Simulation summary

amorphous InGaZnO₄, O atom (bonded to 1 Ga and 2 Zn; 3.71 Å from the defect) at interstitial H (charge -1; as a hydroxyl; nearest metals Zn at 2.4 Å, Zn at 2.4 Å, Zn at 2.5 Å, In at 2.7 Å and Ga at 2.8 Å)
functional: HSE06 on r2SCAN geometries
remark: such values missed their lab check; a learned potential made the glass; metals trap two of the electrons, and in HSE06 such forms are almost never as stable as charge +1; includes a lasting rearrangement of the glass
quadrupole coupling C_Q of ¹⁷O: 4.70 MHz

bixbyite In₂O₃ in Ia3̄, O-vacancy-assisted migration of O-site Cl, path: the lowest for long-range travel, charge +3
functional: DFT (PBEsol)
remark: a rival form or path lies close; not checked against measurements
lowest principal value of the saddle's elastic dipole less the ground state's orientation average (positive if it expands the crystal): -2.8 eV
middle principal value of the saddle's elastic dipole less the ground state's orientation average (positive if it expands the crystal): 6.1 eV
highest principal value of the saddle's elastic dipole less the ground state's orientation average (positive if it expands the crystal): 13.7 eV

an O vacancy with added N near the interface of amorphous SiO2 on amorphous InGaZnO4 (model 2), 0.5 Å into the amorphous InGaZnO4 from interface 1
functional: r2SCAN meta-GGA
remark: one site in one model; the glass itself may hold the carrier; the same calculation in HSE06 missed its lab check
transition level above valence band of amorphous InGaZnO4 (0/-1): 1.05 eV

Co in P63/mmc, interstitial N, ferromagnetic, most stable site, N next to 6 Co
functional: RPBE
remark: rough, from a coarse k-mesh
relaxation volume: 6.8 Å³

gas-phase ion-pair formation e⁻ + YCl3(OMe2) → YCl3⁻ + Me2O⁺ + e⁻
functional: r2SCAN-D4//ωB97X-D3(BJ)
remark: not checked against measurements
thermochemical threshold energy at 0 K: 9.27 eV

a-In–Ga–Zn–O with cation ratio In:Ga:Zn = 1:2:1, Ga atom (with a share of the trapped electrons; neighbours O at 1.85, 1.88 and 1.95 Å; nearest metal In at 2.53 Å; 1.6 Å from the defect) at an O vacancy holding one H (charge -1; as H on metal; the missing O was bonded to 1 In, 2 Ga and 1 Zn; nearest metals Ga at 1.6 Å, In at 1.8 Å, Ga at 2.1 Å, Zn at 2.6 Å and Zn at 3.6 Å)
functional: r2SCAN ΔSCF
remark: not checked against measurements; a learned potential made the glass; metals trap two of the electrons, and in HSE06 such forms are almost never as stable as charge +1; without the cell's charged background, about 0.2 eV higher per unit of positive charge
core-level Ga 2p binding-energy shift (relative to its element's mean in the defect-free film): -0.93 eV

amorphous In-Ga-Zn oxide (In:Ga:Zn = 1:1:4), O atom (bonded to 1 In and 2 Zn; 3.86 Å from the defect) at an O vacancy holding one H (charge +1; as H on metal; the missing O was bonded to 1 Ga and 2 Zn; nearest metals Ga at 1.7 Å, Zn at 1.9 Å, Zn at 2.9 Å, Ga at 3.4 Å and Zn at 3.4 Å)
functional: r2SCAN meta-GGA
remark: not checked against measurements; a learned potential made the glass; without the cell's charged background, about 0.2 eV higher per unit of positive charge; with the core hole its sign may differ
initial-state O 1s binding-energy shift (relative to its element's mean in the defect-free film): -0.52 eV
initial-state O 1s binding-energy shift (relative to the same atom without the defect): 0.11 eV

hydroxylated α-cristobalite SiO₂(101) (single silanols, 4.9 OH/nm²), C atom (in C2H8AlHfO3; bonded to 3 H and Al; one of 2 alike) of the adsorbed product of the step Hf-O-H* + AlMe3 → Hf-O-AlMe2* + CH4 (earlier: HfCl4 binds at O-H and loses Cl as HCl, then H2O replaces the grafted group's Cl with OH, releasing HCl (three times)), surface concentration Γ = 0.61 nm⁻²
functional: r2SCAN ΔSCF on r2SCAN+rVV10 geometries
remark: not checked against measurements; the product may have lower forms
core-level C 1s binding-energy shift (relative to C bonded to 3 H and Al in gaseous AlMe3): -0.45 eV
initial-state part of the C 1s shift (relative to C bonded to 3 H and Al in gaseous AlMe3): 0.04 eV
final-state (screening) part of the C 1s shift (relative to C bonded to 3 H and Al in gaseous AlMe3): -0.49 eV